Simulation summary

According to r2SCAN meta-GGA, C on Si's site next to a vacancy of Si in 4H-SiC in P63mc (on the hexagonal site of Si and the hexagonal site of Si, net spin 1 μB at charge +1 and 0 μB at charge 0) (remark: the same atoms are lower as another defect; may be a broken-symmetry spin state; the spin is unsure; such energies were too low in their lab check) has a vertical emission energy for radiative electron capture at charge state +1 of 2.10 eV and a vertical hole photoionization energy of the defect in charge state +1 of 0.51 eV.
According to RPBE on rescaled r2SCAN geometries, a freestanding [100]-oriented nanowire, 0.83 nm in diameter, of cubic OsAl in Pm-3m, No. 221 (12 atoms per unit cell, composition Al6Os6) (remark: this method missed its lab check on elements' work functions) has a work function of 4.20 eV.
At the DFT-LDA level, rock salt AlN with Sr on 8.33% of the cation sites and Zr on 8.33% of the cation sites (stress-free, one quasi-random Al40Sr4Zr4N48 cell) (remark: not checked against measurements) shows a cell parameter a of 4.203 Å.
According to harmonic transition-state theory on optB88-vdW//rev-vdW-DF2, the reaction Ir(C2H4)2(acac)* → Ir(C2H4)(acac)* + C2H4* on Ir(211) precovered with 1.6 acac per nm² (1.82 nm² cell, acac: acetylacetonate) (remark: the same calculation in rev-vdW-DF2 missed its lab check on clean surfaces' barriers; the layer has a lower arrangement that the search missed; the barrier may be too high, as the path starts above the reactants' lowest state; the layer rearranges into a higher form than its reference, and a lower one may exist; the search may have missed a lower arrangement of the layer; DFT didn't follow the whole path; may be too fast, as any rise to the separated fragments isn't counted) has a log10 kf(200 °C) in s⁻¹ of 6.3, a log10 kf(300 °C) in s⁻¹ of 7.4, a log10 kf(400 °C) in s⁻¹ of 8.1 and a log10(sr) at 300 °C, with sr the reactive sticking coefficient without blocking by the layer of 0.0.
According to PBEsol ΔSCF on r2SCAN+rVV10 geometries, a C atom (in a molecule with no bond to the surface; bonded to 3 H and Ga) of intact adsorbed GaMe on α-cristobalite SiO2(101) with 4.9 Q³ silanols/nm² (at a coverage of 0.61/nm²) (remark: not checked against measurements; at best metastable, as a reacted form is lower) has a core-level C 1s binding-energy shift (relative to C bonded to 3 H and Ga in gaseous GaMe) of -0.70 eV.
At the DFT (PBEsol) level, randomly distributed Co_Si substitutional defects in orthorhombic dicobalt silicide in Pnma, No. 62 (19% Si-site defects, equivalent to 6.2 in every 100 lattice sites, spins initialized ferromagnetically) shows a typical Si–Si nearest-neighbor distance of 3.00 Å, a typical nearest-neighbor distance from Si to Co of 2.27 Å and a typical Co–Co nearest-neighbor distance of 2.35 Å.
At the r2SCAN meta-GGA level, a Zn atom (neighbours O at 1.91, 1.97 and 2.01 Å; H at 1.71 Å; nearest metal Zn at 2.71 Å; 1.71 Å from the defect) at an O vacancy holding one H (charge +1; as H on metal; the missing O was bonded to 1 In, 1 Ga and 2 Zn; nearest metals Zn at 1.9 Å, Zn at 1.9 Å, In at 2.2 Å, Ga at 2.5 Å and Ga at 3.6 Å) in a-InGaZnO (In:Ga:Zn = 1:4:1) (remark: such values missed their lab check; a learned potential made the glass; the sign means little, as η is near 1) shows a ⁶⁷Zn quadrupolar coupling constant C_Q of -17.1 MHz and an asymmetry parameter η of the electric field gradient tensor of 0.90.
According to PBEsol ΔSCF on r2SCAN+rVV10 geometries, an Al atom (bonded to 3 C, and to O of the surface) of intact adsorbed Al2Me6 on hydroxylated (0001) surface of α-Al2O3 with a bridging OH density of 15.3 nm⁻² (at a coverage of 0.73/nm²) (remark: its lab check passed, but had no case like this; partly dissociated, with a bond stretched by over 18%) has a ΔBE(Al 2p3/2) vs. the substrate peak of -0.18 eV.
According to ωB97M-V/SMD//B3LYP-D4, the third transition state in the aqueous cleavage of the Si-O bond of Si-OH at a corner of the cage Si4O6, whose other corners bear H (a cluster model of SiO2) by acid hydrolysis with H3O⁺ (3 further explicit waters, etchant at 1 mol/L, associative path; at this point: H transfer) has a Si-O Wiberg bond order (bond to the leaving group) of 0.54, a central Si atomic charge (IAO) of 1.89 e and an IAO charge q(O) of the leaving atom of -0.69 e.
According to rev-vdW-DF2, the reaction CoCp(CO)2* → Co(cyclo[CCHCHCHCH])(CO)2* + H* on Co/Si-terminated CoSi(100) precovered with 15.4 H per nm² (surface cell area 1.56 nm²) (remark: this method missed its lab check on clean surfaces' barriers; the barrier may be too high, as the path starts above the reactants' lowest state) has an activation energy (Ea) relative to the adsorbed reactant state of 0.62 eV, an ETS − E(gas-phase reactant) of -0.83 eV and a coverage-induced shift of the transition-state energy from its clean-surface value, both relative to the gas phase of 1.27 eV.
At the DD-r2SCAN level, a V_B-C_As pair in zinc blende boron arsenide (minimum-energy configuration at every charge state) (remark: not checked against measurements) shows a trace of the relaxation volume tensor for q = -2, EF at the VBM of -12.4 Å3, a trace of the relaxation volume tensor for q = -2, EF at the CBM of -10.4 Å3, a minimum dE_f/dε over defect orientations for biaxial tensile strain in the (001) plane, q = -2, EF at the VBM of 148 meV/%, a max. slope of formation energy vs. (001) biaxial tensile strain across orientational variants of the defect, q = -2, EF = VBM of 224 meV/%, a strain sensitivity of the defect formation energy under [110] uniaxial tensile stress, signed minimum over orientations (q = -2, Fermi level at VBM) of 33 meV/% and a max. dE_f/dε over orientations (uniaxial stress ∥ [110], tensile ε > 0, q = -2, EF = E_VBM) of 188 meV/%.
At the RPBE//rev-vdW-DF2 level, SiHCl3* → SiHCl2* + Cl* on Si-terminated tetragonal WSi2(112) with 14.5 preadsorbed Si atoms/nm² (surface cell area 1.24 nm²) (remark: not checked against measurements; an adsorbed state may be short-lived; the surface itself rearranges; the search may have missed a lower arrangement of the layer) shows a ΔE_rxn (species adsorbed separately) of -1.21 eV.
At the DFT-LDA level, Ruddlesden-Popper Sr4Ti3O10 with 2 Ti replaced by Sn per 2 formula units (lowest-energy configuration located, stress-free, space-group symmetry P21/c, ideal Ruddlesden-Popper axes with a ≤ b, clamped single domain at 0 K) (remark: the same calculation in r2SCAN+rVV10 missed its lab check; the Ruddlesden-Popper cell can't hold tilts that may lower it; functionals give different space groups) shows a lowest eigenvalue of ε(0) of 20.8, an intermediate principal static dielectric constant of 93.5 and a maximum principal static relative permittivity of 100.
According to r2SCAN meta-GGA, the 60 Zn atoms in amorphous In-Zn oxide (In:Zn = 1:5) (defect-free, quenched sample 3) (remark: not checked against measurements; a learned potential made the glass) has an average initial-state Zn 1s binding energy shift of the 53 atoms coordinated by 4 O, relative to the average over all Zn atoms of 0.00 eV and an average initial-state Zn 1s binding energy shift of the 6 atoms coordinated by 5 O, relative to the average over all Zn atoms of -0.15 eV.
At the r2SCAN meta-GGA level, Ba_Ta in LiNbO3-type lithium tantalate shows a Q_Bader(Ba), q = +3 of 1.64 e, a Q_Bader(Ba), q = +1 of 1.61 e, a Q_Bader(Ba), q = -1 of 1.57 e and a Q_Bader(Ba), q = -3 of 1.53 e.
At the PBEsol ΔSCF on r2SCAN+rVV10 geometries level, a surface Y atom (bonded to 5 O, and to O of the adsorbate; 0.8 Å below the adsorbate-free surface's top heavy atom) beside reacted hexafluoroacetylacetone (enol) (split into C5HF6O2 (on Y) and H (on O)) on bare bixbyite Y2O3(111) (coverage 0.52 per nm²) (remark: its lab check passed, but had no case like this; its calibration, in a metal, may not carry over; other products may be lower; less sure for a transition metal in a compound) shows a BE(Y 3d5/2) relative to E_vac of the surface prior to adsorption (single-line experimental calibration) of 161.11 eV.